DFT results

According to rev-vdW-DF2, the band of the antisymmetric C-H stretch of CH3 bonded to Si and W (2 modes per cell) at the reacting site after the step SiMe3(NMe2) → SiMe3* + NMe2* on clean W(110) surface (1.1 nm² supercell) (remark: such values missed their lab check in r2SCAN+rVV10; the product may have lower forms) has an intensity-weighted harmonic frequency ΣI_iω_i/ΣI_i of 3010 1/cm.
According to rev-vdW-DF2, the band of the Si-H stretch of SiH bonded to three Si (one mode per cell) at the reacting site after the step BH3(g) → BH2* + H* (at two neighbouring top atoms (bare Si and bare Si)) on Si(111) surface with all other sites capped by H (1.2 nm² supercell) (remark: the product may have lower forms) has a wave number (harmonic) of 2073 1/cm.
According to HSE06 at r2SCAN's lattice, the silicon-vacancy pair (Si_Al–V_N) in w-aluminum nitride (charge -1, Cs symmetry, local vibrational mode: the 2nd highest of 2, in a phonon gap) (remark: its lab check passed, but had no case like this) has a wave number within the harmonic approximation of 601 1/cm.
At the r2SCAN meta-GGA level, the nitrogen-vacancy pair (N_O–V_Y) in cubic yttrium oxide (charge +1, C1 symmetry, local vibrational mode: the 3rd highest of 3 found about its light atoms) (remark: its lab check passed, but had no case like this; the defect has a further local mode, which wasn't calculated; may lie within the host's longitudinal optical band) shows a wave number within the harmonic approximation of 638 1/cm and a harmonic LVM frequency (defect nitrogen as ¹⁵N instead of ¹⁴N) of 635 1/cm.
According to r2SCAN+rVV10, the band of the bend of OH bonded to Si (mixed with the Si-O stretch of OH bonded to Si; motion of the slab's own bonds; one mode per cell) at the reacting site after the step O-H* + O-Ru(EtCp)* → (O)2Ru* + EtCpH (earlier: Ru(EtCp)(dmpd) binds at O-H and loses dmpd as Hdmpd; dmpd = 2,4-dimethylpentadienyl) on amorphous SiO₂ surface with 4.1 OH groups per nm² (1.5 nm² supercell) (remark: such values missed their lab check in r2SCAN+rVV10; one small patch, and a learned potential made the glass; the product may have lower forms) has a wave number (harmonic) of 836 1/cm.
According to GGA-PBEsol, the band of the symmetric Ru-C stretch of CH3 bonded to three Ru (one mode per cell) at the reacting site after the step OMe* → O* + CH3* (earlier: OMe is adsorbed alone) on clean Ru(0001) surface (1.0 nm² supercell) (remark: such values missed their lab check in r2SCAN+rVV10; the product may have lower forms) has a wave number (harmonic) of 419 1/cm.
At the rev-vdW-DF2 level, the band of the antisymmetric Mo-O stretch of O bonded to Mo (one mode per cell) at the reacting site after the step N-H* + MoO2Cl2 → N-MoO2Cl* + HCl on TiN(111) slab with a full monolayer of NH at the lattice sites of the next N layer (0.9 nm² supercell) (remark: such values missed their lab check in r2SCAN+rVV10; an idealized termination; the product may have lower forms) shows a wave number (harmonic) of 906 1/cm.
At the RPBE at r2SCAN's lattice level, B on Si's site next to Si on Hf's site in HfSiO4 (I41/amd) (charge -1, Cs symmetry, local vibrational mode: the 3rd highest of 3, in a phonon gap) (remark: its lab check passed, but had no case like this) shows a harmonic wavenumber for a supercell of 96 lattice sites with single-k-point sampling of 785 1/cm.
According to GGA-PBEsol, the band of the bend of CH bonded to two C and Ru (mixed with the C-C stretch of CH bonded to two C and Ru; the 3rd highest in wavenumber of 4 such; 2 modes per cell) at the reacting site after the step N-H* + RuCp2 → N-Ru(C5H5)* + CpH on β-Si₃N₄(0001) surface terminated with 6.0 NH₂ and 6.0 NH per nm² (1.5 nm² supercell) (remark: such values missed their lab check in r2SCAN+rVV10; the product may have lower forms) has an intensity-weighted harmonic frequency ΣI_iω_i/ΣI_i of 974 1/cm.
At the r2SCAN+rVV10 level, the band of the antisymmetric Si-C stretch of CH3 bonded to Si (mixed with the rock of CH3 bonded to Si; 2 modes per cell) at the reacting site after the step SiMe3(NMe2) → SiMe3* + NMe2* on clean Rh(111) surface (1.0 nm² supercell) (remark: such values missed their lab check in r2SCAN+rVV10; the product may have lower forms) shows an intensity-weighted harmonic frequency ΣI_iω_i/ΣI_i of 656 1/cm and a harmonic wavenumber ν̃ of the deuterated analogue (D instead of H) of 513 1/cm.
According to PBEsol at r2SCAN's lattice, the silicon-vacancy pair (Si_Zn–V_Zn) in wurtzite zinc oxide (charge 0, C1 symmetry, local vibrational mode: the 2nd highest of 5 found about its light atoms, mainly a stretch of O-Si) (remark: its lab check passed, but had no case like this; further local modes may be missing) has a wave number within the harmonic approximation of 788 1/cm.
According to rev-vdW-DF2, the band of the bend of CH bonded to two C and two Ta (mixed with the C-C stretch of CH bonded to two C and two Ta; the 6th highest in wavenumber of 9 such; 3 modes per cell) at the reacting site after the step RuCp2 → Ru(C5H5)* + C5H5* on clean Ta(110) surface (1.2 nm² supercell) (remark: such values missed their lab check in r2SCAN+rVV10; the product may have lower forms) has an intensity-weighted harmonic frequency ΣI_iω_i/ΣI_i of 857 1/cm.
According to PBEsol at r2SCAN's lattice, N on O's site next to Si on Hf's site in HfZrO4 (Pc) (polar orthorhombic phase, Hf and Zr in alternate (001) planes, charge +2, at a 4-fold site of O, C1 symmetry, local vibrational mode: the 3rd highest of 4, mainly a stretch of O-Si) (remark: its lab check passed, but had no case like this) has a wave number within the harmonic approximation of 819 1/cm.
According to PBEsol at r2SCAN's lattice, interstitial H in cubic BAs (F-43m) (charge -1, C3v symmetry, local vibrational mode: the highest of 4, mainly a stretch of B-H) has a harmonic wavenumber for a supercell of 64 lattice sites with single-k-point sampling of 2171 1/cm.
According to RPBE at r2SCAN's lattice, Hf on In's site next to interstitial O in bixbyite In2O3 (Ia-3) (charge -1, C1 symmetry, local vibrational mode: the 2nd highest of 5) (remark: its lab check passed, but had no case like this) has a harmonic wavenumber for a supercell of 80 lattice sites with single-k-point sampling of 703 1/cm.
At the PBEsol at r2SCAN's lattice level, B on Si's site next to P on Si's site in Si2N2O (Cmc21) (charge 0, C1 symmetry, local vibrational mode: the 2nd highest of 2, mostly of atoms other than the defect's P and B, in a phonon gap) (remark: its lab check passed, but had no case like this) shows a wave number within the harmonic approximation of 860 1/cm.
At the r2SCAN meta-GGA level, the silicon-hydrogen pair (Si_Ge–Hᵢ) in rutile germanium dioxide (P4₂/mnm) (charge +1, Cs symmetry, local vibrational mode: the 2nd highest of 4, a bend or wag of H across its bond to O) shows a wave number within the harmonic approximation of 1255 1/cm and a wavenumber ν̃ in the harmonic approximation for ²H on the defect's H site of 920 1/cm.
According to PBEsol at r2SCAN's lattice, interstitial B in BN (F-43m) (charge 0, C2v symmetry, local vibrational mode: the highest of 3, mainly a stretch of N-B) has a wave number within the harmonic approximation of 1761 1/cm.
At the GGA-PBEsol level, the band of the rock of SH2 bonded to Zn (mixed with the wag of SH2 bonded to Zn; 3 modes per cell) at the reacting site before the step S-H* + MoO2Cl2 → S-MoO2Cl* + HCl on zinc-blende ZnS(110), with one H2S for each top Zn, a third of them split into SH and H (1.2 nm² cell) shows an intensity-weighted harmonic frequency ΣI_iω_i/ΣI_i of 633 1/cm.
At the GGA-PBEsol level, the band of the O-C stretch of CH bonded to two C and O (mixed with the C-C stretch of CH3 bonded to C; one mode per cell) at the reacting site after the step AlMe2(OiPr) → AlMe(OiPr)* + Me* on clean Mo(110) surface (1.1 nm² supercell) (remark: such values missed their lab check in r2SCAN+rVV10; the product may have lower forms) shows a wave number (harmonic) of 809 1/cm.
According to r2SCAN+rVV10, the band of the O-H stretch of weakly hydrogen-bonded OH bonded to two Hf (the higher in wavenumber of 2 such; one mode per cell) at the reacting site before the step O-HfCl3* + H2O → O-HfCl2(OH)* + HCl (earlier: HfCl4 binds at O-H and loses Cl as HCl) on amorphous HfO₂ surface with 6.7 OH groups per nm² (1.2 nm² supercell) (remark: such values missed their lab check in r2SCAN+rVV10; one small patch, and a learned potential made the glass) has a wave number (harmonic) of 3732 1/cm and a harmonic wavenumber ν̃ of the deuterated analogue (D instead of H) of 2715 1/cm.
According to rev-vdW-DF2, the band of the bend of OH bonded to two Ir (the higher in wavenumber of 2 such; one mode per cell) at the reacting site after the step Ru(EtCp)2 → C14H17Ru* + H* (Ru(EtCp)2 dissociates at a C-H bond of an ethyl's CH3) on p(2×2)-O on Ir(111) at a quarter monolayer in fcc hollows (1.0 nm² supercell) (remark: such values missed their lab check in r2SCAN+rVV10; the product may have lower forms) has a wave number (harmonic) of 730 1/cm.
According to HSE06 at r2SCAN's lattice, a nitrogen substitutional on oxygen (N_O) in rock-salt magnesium oxide (charge +4, Cs symmetry, local vibrational mode: the 3rd highest of 4, mainly a stretch of Mg-N) (remark: its lab check passed, but had no case like this; may lie within the host's longitudinal optical band) has a wave number within the harmonic approximation of 735 1/cm.
At the r2SCAN meta-GGA level, a vacancy of W next to interstitial H in 2H-WSe2 (P63/mmc) (2H polytype, at the measured lattice, charge -2, Cs but nearly C2v symmetry, local vibrational mode: the 2nd highest of 3, an asymmetric W-H-W stretch) shows a wave number within the harmonic approximation of 1188 1/cm and a wavenumber ν̃ in the harmonic approximation for ²H on the defect's H site of 842 1/cm.
At the GGA-PBEsol level, the band of the Hf-O stretch of OH bonded to Ge and Hf (mixed with the antisymmetric Hf-Cl stretch of Cl bonded to Hf; one mode per cell) at the reacting site after the step O-H* + HfCl4 → O-HfCl3* + HCl on Ge(100)-(2×1), with one OH and one H on each dimer, and every OH on the same side of the row (1.3 nm² cell) (remark: the product may have lower forms) shows a wave number (harmonic) of 365 1/cm.
According to r2SCAN meta-GGA, the nitrogen-oxygen pair (N_P–O_P) in zinc-blende indium phosphide (F4̄3m) (charge -1, C1 but nearly Cs symmetry, local vibrational mode: the 4th highest of 5) has a wave number within the harmonic approximation of 384 1/cm and a harmonic vibrational frequency with ¹⁸O substituted for ¹⁶O at the defect O atom of 366 1/cm.
At the r2SCAN meta-GGA level, the magnesium-oxygen pair (Mg_Ga–O_As) in zinc-blende gallium arsenide (F4̄3m) (charge 0, Cs symmetry, local vibrational mode: the 4th highest of 4) (remark: may lie within the host's longitudinal optical band) shows a wave number within the harmonic approximation of 292 1/cm and a harmonic vibrational frequency with ¹⁸O substituted for ¹⁶O at the defect O atom of 291 1/cm.
At the r2SCAN meta-GGA level, the chlorine-hydrogen pair (Cl_S–Hᵢ) in 2H-tungsten disulfide (P6₃/mmc) (2H polytype, at the measured lattice, charge 0, Cs symmetry, local vibrational mode: the 6th highest of 6, mostly of atoms other than the defect's H, in a phonon gap) (remark: its lab check passed, but had no case like this) shows a wave number within the harmonic approximation of 241 1/cm and a harmonic wavenumber with ³⁷Cl in place of ³⁵Cl at one Cl 1.85 Å from the defect's H of 236 1/cm.
According to PBEsol at r2SCAN's lattice, the sulfur-hydrogen pair (S_C–Hᵢ) in cubic diamond (carbon) (charge -1, Cs symmetry, local vibrational mode: the highest of 3, mainly a stretch of S-H) has a wave number within the harmonic approximation of 2973 1/cm.
At the r2SCAN+rVV10 level, the band of the torsion of OH bonded to Mo (mixed with the bend of OH bonded to two Al; antisymmetric Al-O stretch of OH bonded to two Al; one mode per cell) at the reacting site after the step O-MoF5* + H2O → O-MoF4(OH)* + HF (earlier: MoF6 binds at O-H and loses F as HF) on hydroxylated (0001) surface of α-Al₂O₃ at a bridging OH coverage of 15.3 nm⁻² (1.4 nm² supercell) (remark: such values missed their lab check in r2SCAN+rVV10; the product may have lower forms; less sure, as it couples to atoms that were held) shows a wave number (harmonic) of 547 1/cm.
At the HSE06 at r2SCAN's lattice level, the lanthanum-hydrogen pair (La_Zr–Hᵢ) in zircon-type ZrSiO₄ (charge 0, C1 symmetry, local vibrational mode: the 2nd highest of 4, a bend or wag of H across its bond to O) shows a harmonic wavenumber for a supercell of 96 lattice sites with single-k-point sampling of 1268 1/cm.
According to GGA-PBEsol, the band of the C-O stretch of CO bonded to three Cu (one mode per cell) at the reacting site after the step Mo(CO)6 → Mo(CO)5* + CO* on clean Cu(111) surface (0.9 nm² supercell) (remark: such values missed their lab check in r2SCAN+rVV10; the product may have lower forms) has a wave number (harmonic) of 1849 1/cm.